hydroxylated α-cristobalite SiO2(101) (single silanols, 4.9 OH/nm²), band of the O-H stretch of hydrogen-bonded OH bonded to Si (one mode per cell) at the reacting site before the step O-MoCl4* + N2H4 → O-MoCl3(NHNH2)* + HCl (earlier: MoCl5 binds at O-H and loses Cl as HCl), 1.6 nm² cell by r2SCAN+rVV10 (remark: such values missed their lab check in r2SCAN+rVV10; rough for a hydrogen-bonded group) → anharmonic frequency (Morse estimate) 3418 cm^-1
ScAl [Pm-3m], He trapped at a vacancy of Sc, He next to 8 Al and 6 Sc by DFT (r2SCAN) (remark: not checked against measurements) → vacancy trapping energy of interstitial helium neglecting zero-point energy (positive when trapping is favorable) 1.75 eV, interstitial He–vacancy binding energy including zero-point energy (positive = attractive) 1.78 eV
intermediate in the aqueous cleavage of the Si-N bond of Si(NHSiH3)2(NH2)-NH2 (a cluster model of silicon nitride) by H3PO4 with H3O⁺, 3 further explicit waters, etchant at 1 mol/L, its parts already together, associative path; at this point: adduct by ωB97M-V/SMD//B3LYP-D4 → Wiberg bond index of the Si–N bond to the leaving group 0.43, IAO net charge q(Si) of the central atom 1.74 e, IAO charge on the leaving N -0.77 e, Si-O WBO (newly formed bond) 0.50
gaseous Zn(Me-amd)2, name: bis(N,N'-dimethylacetamidinato)zinc by binary-encounter-Bethe (BEB) theory on G0W0 levels//ωB97X-D3(BJ) (remark: not checked against measurements) → total electron ionization cross section at 50 eV 32.1 Å², total electron ionization cross section at 70 eV 34.3 Å², total electron ionization cross section at 100 eV 33.9 Å², total electron ionization cross section at 200 eV 27.9 Å², total electron ionization cross section at 500 eV 17.0 Å², total electron ionization cross section at 1000 eV 10.5 Å²
FE Hf0.5Zr0.5O2(111) (Pca2_1) between (111)-oriented platinum plates with no voltage across them, 6 cation planes thick, ordered alloy, fcc Pt strained to fit the film, abrupt single-domain model, polarization counted from cubic fluorite, polarized from bottom to top, with one O vacancy just under cation plane 3 from the bottom (by its place in the cubic fluorite), on a site that is fourfold in the bulk, one per 45 Å², neutral cell by RPBE on r2SCAN+rVV10 geometries (remark: not checked against measurements; an electrode reconstructed; includes a local reversal of the film's polarization; includes a change in the film far from the defect; includes a slide or shear of the stack; includes the electrode's rearranging) → VFE (uncorrected, relative to O2 at 0 K) 3.39 eV
CH3C adsorbed on Al/Ru-terminated RuAl(110), 1.01 nm² cell by rev-vdW-DF2 (remark: not checked against measurements) → mean formation energy per adsorbate at 8.9 per nm², against CH4(g) and H2(g) 1.60 eV, mean formation energy per adsorbate at 9.9 per nm², against CH4(g) and H2(g) 1.83 eV
monoclinic zirconium oxide, (Sr_Zr + Va_O) complex, charge -1, spin 1/2, on the O site with 3 Zr at a mean 2.09 Å, about C1 symmetry, nucleus: Zr with 6 O at 2.07 to 2.18 Å, with the most spin by hybrid DFT (HSE06) (remark: hardly checked against measurements for such a metal; the orbital term is left out, and may be large; the isotropic part lacks core polarization) → ⁹¹Zr anisotropic hyperfine coupling constant b (A∥ = a + 2b) -15.0 MHz
zinc-blende gallium(III) antimonide, Si_Sb, in its lowest form at each charge by DFT (r2SCAN) (remark: not checked against measurements) → one third of the trace of the isotropic elastic dipole tensor, Tr(P)/3, in the -1 charge state with the Fermi energy at the valence-band edge (positive if the defect expands the lattice) -5.7 eV